Simulation summary

harmonic transition-state theory on RPBE//rev-vdW-DF2 run on the reaction HCOOH* → CHOH* + O* on Ru(0001) precovered with 1.3 chd per nm², 1.59 nm² cell, chd: 1,3-cyclohexadiene (remark: an adsorbed state may be short-lived; the search may have missed a lower arrangement of the layer) finished: lg(k_rev/s⁻¹) at 300 °C, site-normalised, unit coverages = 3.0
harmonic transition-state theory on rev-vdW-DF2 run on dissociation of adsorbed N₂H₄ into 2 adsorbed NH₂ on Mo(321) with 2.7 preadsorbed CH₂CHCH₂ per nm², 1.11 nm² cell (remark: this method missed its lab check on clean surfaces' barriers) finished: lg(k_rev/s⁻¹) at 300 °C, site-normalised, unit coverages = -16.7